First-principles data

formula	symmetry	method	energy of mixing from InP and InSb in the F-43m structure [meV/atom]
ordered InSb0.25P0.75	P-43m	PBE+D3	39.12